CH₄N₂Te (Pnma) | HSE06+D3 | density 2.526 g/cm^3 | average nearest-neighbor distance 1.189 Å | a-axis lattice constant 8.260 Å | lattice parameter b 9.145 Å | cell parameter along the c axis 5.977 Å | first-shell ⟨d⟩ at the Te site 2.097 Å